{"compound": "monoclinic HfO2", "space_group": "P21/c", "system": "N on O's site next to Sr on Hf's site, charge +2, spin 1/2, on the O site with 3 Hf at a mean 2.08 Å, about C1 symmetry, nucleus: O with 1 N at 1.38 Å and 3 Hf at 2.24 to 2.37 Å, 1.38 Å from the atom with the most spin", "method": "PBEsol on HSE06 geometries", "isotropic ¹⁷O hyperfine coupling a [MHz]": -6.57, "axial ¹⁷O hyperfine coupling b (A∥ = a + 2b) [MHz]": -20.9, "quadrupole coupling eQVzz/h of ¹⁷O [MHz]": -10.9, "net spin on the atom (in its Voronoi cell) [electrons]": 0.117}